Simulation summary

5-layer stack of BN in Ab Bc Cb Bc Cb stacking, site order: bottom to top, uppercase = anion | rev-vdW-DF2 (remark: not checked against measurements) | van der Waals gap between the facing atomic planes of layers 1 and 2 from the bottom: 3.273 Å | van der Waals gap between the facing atomic planes of layers 2 and 3 from the bottom: 3.275 Å | van der Waals gap between the facing atomic planes of layers 3 and 4 from the bottom: 3.271 Å | van der Waals gap between the facing atomic planes of layers 4 and 5 from the bottom: 3.284 Å
6-layer MoS2 with AbA BcB CaC AbA BcB CaC stacking, site order: bottom to top, uppercase = anion | r2SCAN+rVV10 | van der Waals gap between the facing atomic planes of layers 1 and 2 from the bottom: 3.104 Å | van der Waals gap between the facing atomic planes of layers 2 and 3 from the bottom: 3.094 Å | van der Waals gap between the facing atomic planes of layers 3 and 4 from the bottom: 3.092 Å | van der Waals gap between the facing atomic planes of layers 4 and 5 from the bottom: 3.095 Å | van der Waals gap between the facing atomic planes of layers 5 and 6 from the bottom: 3.104 Å
5-layer stack of WSe2 in AbA CaC BcB CbC BcB stacking, site order: bottom to top, uppercase = anion | LDA (remark: not checked against measurements) | van der Waals gap between the facing atomic planes of layers 1 and 2 from the bottom: 3.081 Å | van der Waals gap between the facing atomic planes of layers 2 and 3 from the bottom: 3.090 Å | van der Waals gap between the facing atomic planes of layers 3 and 4 from the bottom: 3.075 Å | van der Waals gap between the facing atomic planes of layers 4 and 5 from the bottom: 3.066 Å
a 5-layer stack of WS2 in AbA CaC AcA CaC AcA stacking, sites lettered from the bottom, anions in capitals | optB86b-vdW (remark: not checked against measurements) | van der Waals gap between the facing atomic planes of layers 1 and 2 from the bottom: 3.068 Å | van der Waals gap between the facing atomic planes of layers 2 and 3 from the bottom: 3.076 Å | van der Waals gap between the facing atomic planes of layers 3 and 4 from the bottom: 3.076 Å | van der Waals gap between the facing atomic planes of layers 4 and 5 from the bottom: 3.077 Å